F-43m GaN(100) on Cmcm InBr(010) by r2SCAN+rVV10 => ideal work of separation 2.32 J/m2, shortest film–substrate distance 2.19 Å, interfacial dipole energy -0.14 eV